Computed values

[LAK on r²SCAN geometries] In2O3 in the Ia-3 structure with 1.56% substitution of In by Ti (4.8×10²⁰ cm⁻³), periodic array of neutral dopants, site beside 6 O, at the undoped r2SCAN lattice, site symmetry 2, no spin-orbit coupling (remark: not checked against measurements; another form is close in energy, and other methods may prefer it): average energy of the resonant Ti d level in the conduction band (VBM = 0) = 3.76 eV, onset of the Ti d band within the conduction band, measured from the valence band top = 3.54 eV, upper edge of the Ti d level in the conduction band relative to the VBM = 4.20 eV, Ti d-level occupancy (level in the CB) = 0.0 %, projection of the conduction-band Ti d level onto the Ti atom = 68 %
[RPBE//rev-vdW-DF2] Al(C2H5)3Cl on η2-CuAl(001), Al/Cu termination, axes chosen so that b < c < a (remark: the same calculation in rev-vdW-DF2 missed its lab check): formation energy ΔEf with respect to solid aluminum and gaseous CH4, HCl and H2 = 3.34 eV
[PBE0-D3(BJ)//ωB97X-D3(BJ)] gas-phase dissociative ionization e⁻ + TeMe(OtBu) → Te(OtBu) + CH3⁺ + 2 e⁻ (remark: not checked against measurements): minimum energy thermochemically required for the reaction at 0 K = 12.20 eV
[ωB97X-V] RuCl4 + CH3CH2I → Ru(C2H5)Cl4I (gas phase, oxidative addition) (remark: spin-contaminated; a species has a lower, rearranged form; a species is a high-lying triplet, not what would really form): C···I distance for the cleaved bond in the product = 5.30 Å, Mayer bond index for the cleaved C-I bond in the product = 0.04, Ru-C distance in the product (new bond) = 2.11 Å, product Mayer bond order for the newly created Ru–C bond = 0.90, Ru-I distance in the product (new bond) = 3.26 Å, product Mayer bond order for the newly created Ru–I bond = 0.22
[HISS] interstitial Si atom in the vicinity of the SiO2/Si3N4 interface, 2.3 Å into the amorphous Si3N4 from interface 1, bonded to 2 N at charge +2, bonded to 1 N + 3 Si at charge -2, Fermi level at the VBM of amorphous Si3N4, against Si (remark: one site in one model; includes a wider rearrangement of the stack; not checked against measurements): E^f (q = -1) = 6.14 eV
[r²SCAN+rVV10] hydrogen-passivated Ge(100)-2×1 surface with one hydrogen atom on each dimer atom, etch step (*Ge)GeF3 + HF(g) + NH3(g) → *GeH + GeF4(g) + NH3(g) (HF breaking the last Ge-Ge back bond, with NH3 as the proton's relay; once the site has reacted with 2 HF), 1.28 nm² cell: ZPE correction to the coadsorption energy of both molecules before reaction = 0.14 eV
[DD-r²SCAN] rutile germanium dioxide [P42/mnm], zinc substituting for germanium (Zn(Ge)), net spin 3 μB at charge +1 and 2 μB at charge 0: (+/0) defect level above the top of the valence band = 0.51 eV, (+/0) defect level below the bottom of the conduction band = 4.49 eV
[r²SCAN ΔSCF] amorphous InGaO_x (In/Ga = 2/1), O atom (neighbours In at 2.16 Å (which has 5 O), In at 2.18 Å (5 O), In at 2.24 Å (5 O), In at 2.44 Å (6 O); 2.33 Å from the defect) at an O vacancy holding one H (charge +1; as H on metal; the missing O was bonded to 2 In and 1 Ga; nearest metals Ga at 1.9 Å, In at 2.3 Å, In at 2.6 Å, In at 3.2 Å and In at 3.4 Å) (remark: not checked against measurements; a learned potential made the glass; without the cell's charged background, about 0.2 eV higher per unit of positive charge): O 1s chemical shift in binding energy, referenced to the average of all O sites in the defect-free film = 0.39 eV
[rev-vdW-DF2] the reaction HCOOH* → HCO* + OH* on Ir(111) precovered with 2.9 PF3 per nm², 1.03 nm² cell (remark: this method missed its lab check on clean surfaces' barriers): transition-state energy relative to the adsorbed reactant = 0.44 eV, activation barrier for the back reaction starting from separately adsorbed products = 0.29 eV, ΔETS relative to the clean surface (gas-phase reference for both) = 0.04 eV
[r²SCAN+rVV10] NbN (100) surface, bare before adsorption, with 20.6 × 10¹⁴ H atoms/cm² adsorbed, removal of one surface atom as NbH(g), 0.78 nm² cell (remark: not checked against measurements; a rebuilt layer, which a real surface needn't reach; an upper bound): lowest removal energy found among the sites, with any ligands supplied by the surface = 8.40 eV
[PBEsol on r²SCAN+rVV10 geometries] free-standing (001) slab of monoclinic (P21/c) ZrO2 with 6 cation layers, 2×1 cell, bare, doped with 2 In for Zr and 1 O vacancy per 54 Å² cell, dopants in the outermost cation layer (remark: the same calculation in r2SCAN+rVV10 missed its lab check; the doped film is only metastable with the dopants in the middle): In segregation energy relative to the film center, negative when favorable = -0.752 eV per In
[r²SCAN + Kubo-Greenwood on PBEsol geometries] nickel monoaluminide (NiAl) [Pm-3m], random distribution of Ti on the Al sublattice, 6.1 per 100 lattice sites, or 12% of the Al sites, atoms at rest, averaged over directions: ρ_res = 39.9 μΩ cm, specific residual resistivity of the defects ρ0/c = 6.5 μΩ cm per % of sites
[PBEsol] Ru substituting for Si at the coincidence interface of C54 TiSi2(001) with Si-terminated 3C-SiC(111), one solute atom per 0.59 nm², matched at 3:7 surface cells, rotated by 10.7°, SiC strained by 1.6% and 1%, with a the shortest axis and c the longest (remark: not checked against measurements; an idealized interface, with no sites tried inside the SiC): solute binding energy at the most stable site relative to a substitutional site in bulk TiSi2, negative if bound = -3.24 eV
[r²SCAN+rVV10] polar Pca2₁ ZrO2 with cation-site fractions of 6.25% La and 6.25% Ta, (001) film at -2% biaxial strain, one quasi-random Zr28La2Ta2O64 cell, uniform polarization reversal with the polar and spacer layers swapping roles (remark: not checked against measurements): energy barrier for polarization reversal = 31.9 meV per formula unit, reaction energy of polarization switching, E_final − E_initial, without dopant rearrangement = -3.8 meV per formula unit, Ps = ΔP/2 along the c axis = 57.9 μC/cm2
[DD-r²SCAN + one-dimensional multiphonon theory with HSE06 coupling] aluminum nitride (AlN), tungsten substituting for aluminum (W(Al)), net spin 2 μB at charge +1 and 3 μB at charge 0 (remark: the spin is unsure; the carrier changes its orbital on the way; from an extrapolated curve; other routes probably dominate; such values missed their lab check badly, and real capture can be far faster): direct multiphonon electron capture cross-section at 300 K, charge state +1 = 2.9e-18 cm²
[PBEsol on HSE06 geometries] alpha-alumina [R-3c], zirconium–zinc defect pair (Zr(Al)–Zn(Al)), charge +1, spin 1/2, about C1 symmetry, nucleus: Al with 6 O at 1.82 to 2.00 Å, 1.86 Å from the atom with the most spin (remark: the isotropic part lacks core polarization): ²⁷Al Fermi contact coupling A_iso = -18.1 MHz, ²⁷Al anisotropic hyperfine constant b (A∥ = a + 2b) = 0.76 MHz
[r²SCAN on r²SCAN+rVV10 geometries] adsorbate-free Cu (111) facet, C atom (in C5H4; bonded to H and 2 C, and to Cu of the surface; one of 4 alike) of the adsorbed product of the step C5H5* → C5H4* + H* (earlier: Cp is adsorbed alone), coverage 1.14 per nm² (remark: the product may have lower forms): C Bader charge (ground state) = -0.20 e, Bader atomic charge q(C) in the core-hole final state, hole charge counted = -1.24 e, extra electrons in the adsorbate's Bader volumes with the core hole relative to the ground state (overestimate of charge transfer) = 0.74, initial-state C 1s CLS range over like atoms (max − min) = 0.20 eV
[r2SCAN] amorphous In-Ga-Zn oxide (In:Ga:Zn = 3:2:1), O atom (bonded to 2 In and 1 Ga; 3.94 Å from the defect) at an O vacancy holding two H (charge 0; as two H on metals; the missing O was bonded to 3 In and 1 Ga; nearest metals In at 2.1 Å, Ga at 2.2 Å, In at 2.4 Å, In at 2.4 Å and Ga at 3.7 Å) (remark: such values missed their lab check; a learned potential made the glass): ¹⁷O NMR quadrupolar coupling parameter C_Q = 4.35 MHz, EFG tensor asymmetry = 0.30
[LAK on r²SCAN geometries] amorphous 5:1:3 indium-gallium-zinc oxide, O atom (bonded to 2 In and 2 Zn; 3.36 Å from the defect) at an O vacancy (charge 0; the missing O was bonded to 3 In and 1 Zn; nearest metals Zn at 1.7 Å, In at 2.0 Å, In at 2.2 Å, In at 2.8 Å and Zn at 3.0 Å) (remark: such values missed their lab check; a learned potential made the glass; it may ionize in a larger cell; the sign means little, as η is near 1): ¹⁷O NMR quadrupolar coupling parameter C_Q = 1.70 MHz
[r2SCAN] luzonite-type AlGa3As4, bismuth substituting for gallium (Bi(Ga)), an ordered alloy: number of unpaired electrons per defect of charge +2 = 0.0, number of unpaired electrons per defect of charge +1 = 1, number of unpaired electrons per defect of charge 0 = 0.0, μ_Bi in the PAW sphere at defect charge state q = +1 = -0.01 μB
[harmonic transition-state theory on r²SCAN+rVV10//rev-vdW-DF2] reaction H2* → 2 H* on Si-terminated TaSi2(10-12) precovered with 15.7 H per nm², 1.53 nm² cell (remark: the same calculation in rev-vdW-DF2 missed its lab check on clean surfaces' barriers; the layer has a lower arrangement that the search missed; the surface itself rearranges; counts from the reactant's rearranged layer; the search may have missed a lower arrangement of the layer; DFT didn't follow the whole path): log10 of the reactive sticking coefficient at 300 °C, neglecting site blocking by the layer = -10.3
[r2SCAN] C [Fd-3m], C vacancy at the 90° Shockley partial, Burgers vector 1/6⟨112⟩, line along ⟨110⟩, glide plane (111), core structure: glide set, with the double-period reconstruction, one defect per 10.1 Å of line (remark: not checked against measurements): ε(0/-1) − E_VBM,bulk at the core = 2.30 eV, ε(-1/-2) − E_VBM,bulk at the core = 3.49 eV, +1/0 charge-state transition energy in the bulk crystal, away from the dislocation, referenced to the bulk valence band edge = 0.39 eV, 0/-1 charge-state transition energy in the bulk crystal, away from the dislocation, referenced to the bulk valence band edge = 1.81 eV, -1/-2 charge-state transition energy in the bulk crystal, away from the dislocation, referenced to the bulk valence band edge = 4.19 eV
[r²SCAN with half a core hole] amorphous GaZnO_x (Ga/Zn = 1/2), O atom (neighbours Ga at 1.83 Å (which has 5 O), Zn at 1.92 Å (4 O), Zn at 1.93 Å (3 O); 2.93 Å from the defect) at an O vacancy (charge 0; the missing O was bonded to 1 Ga and 3 Zn; nearest metals Zn at 1.4 Å, Zn at 1.8 Å, Zn at 1.8 Å, Ga at 3.2 Å and Zn at 3.2 Å), 1 eV broadening, energy scale calibrated to ZnO's measured peak (remark: such values missed their lab check; a learned potential made the glass; includes a lasting rearrangement of the glass): X-ray absorption onset E_onset at the O K edge (0.25 Mb criterion) = 532.46 eV, normalized first moment of the O K-edge XAS spectrum over 528–548 eV = 538.71 eV, E_peak (O K-edge XAS, peak 1 of 2) = 536.4 eV, hν at the 2nd of 2 O K-edge absorption maxima = 544.1 eV
[RPBE on rescaled r²SCAN geometries] cobalt (Co) [Fm-3m], Mn-F complex (substitutional Mn and off-center substitutional F on two Co sites), 108-site supercell (remark: the same calculation in r2SCAN missed its lab check on indium's pairs in Cu and Ag; may include binding to the vacancy beside F): Eb of the most stable configuration found (Eb > 0 for attraction) = 0.276 eV
[HISS] near-interface O vacancy in interface model 3 of SiO2 on Si(001), 0.9 Å into the Si from interface 1, total charge 0, reaction: among the atoms of Si-Si + NH3, a step that breaks N-H and forms Si-H (remark: one path at one site in one model; not checked against measurements): ΔE = E_final − E_initial = -0.53 eV
[DD-RSH-CAM] cubic SrTiO3 [Pm-3m], Pb on Ti's site (remark: spin-orbit coupling matters here, and is left out): (0/2-) defect level above the top of the valence band = 3.63 eV, (0/2-) defect level below the bottom of the conduction band = 0.63 eV
[r2SCAN] amorphous In-Ga-Zn oxide (In:Ga:Zn = 3:1:1), O atom (bonded to 3 In; 3.62 Å from the defect) at interstitial H (charge +1; as a hydroxyl; nearest metals In at 2.4 Å, Zn at 2.5 Å, Zn at 2.6 Å, In at 2.6 Å and In at 2.6 Å) (remark: not checked against measurements; a learned potential made the glass; without the cell's charged background, about 0.2 eV higher per unit of positive charge; with the core hole its sign may differ): initial-state contribution to the O 1s binding energy shift from the average over O atoms in the defect-free film = -0.50 eV, change in the atom's initial-state O 1s binding energy on introducing the defect = 0.08 eV
[binary-encounter-Bethe (BEB) theory on G0W0 levels//ωB97X-D3(BJ)] gaseous TeCl(OiPr), name: chloro(isopropoxo)tellurium (remark: not checked against measurements): total electron impact ionisation cross-section at 70 eV = 19.0 Å², total electron impact ionisation cross-section at 100 eV = 18.2 Å², total electron impact ionisation cross-section at 200 eV = 14.1 Å², total electron impact ionisation cross-section at 500 eV = 8.16 Å², total electron impact ionisation cross-section at 1000 eV = 4.91 Å²
[rev-vdW-DF2] isolated V adatom on clean β-Mo2N(001): adatom–Mo bond length (shortest) at the lowest-barrier diffusion transition state = 2.15 Å, hTS of the easiest hop (zero at the clean surface's outermost atom) = 1.23 Å, Bader charge at the transition state for the most favourable hop = 0.51 e, abs(ms) of the adatom from Hirshfeld partitioning, saddle point of the lowest-barrier hop = 0.00 μB
[r2SCAN] hydrogen-terminated silicon (100)-(2×1) with singly capped dimer atoms, modified by adding 3.4 × 10¹⁴ cm⁻² of HF, recoil ejection of F from the surface, kick along the outward normal to the F atom, which has 1 F-Si bond to the surface and is outermost, 1.18 nm² cell at 0 K (remark: Bader's method divides the host's own bonds unreliably): mean Bader charge on the bonded Si neighbors before the kick = 2.15 e
[PBEsol on HSE06 geometries] wurtzite GaN [P63mc], Mn on Ga's site next to interstitial N, charge -1, spin 2, about Cs symmetry, nucleus: Ga with 4 N at 1.85 to 1.94 Å, 3.36 Å from the atom with the most spin, mean of 2 alike: ⁶⁹Ga quadrupole coupling constant = -14.7 MHz, local spin population from Voronoi analysis = 0.007 electrons
[r2SCAN] Ta4N3 [I4/mmm], Fe on N's site, vacancy-ordered rock-salt structure, the lowest of the inequivalent sites (remark: not checked against measurements; the ideal crystal is unstable in this method): E_sol(Fe) vs. bulk Fe and N2 = 6.09 eV